DFT results

Within LDA, GaAl4PAs4 in R3m is found to have a calculated minimum vertical band gap of 1.458 eV.

MgZnSn2P4O16 in C2/m ((001)-plane biaxial strain: +3%) was studied in r²SCAN+rVV10, where its calculated VBM–CBM gap equals 3.3 eV.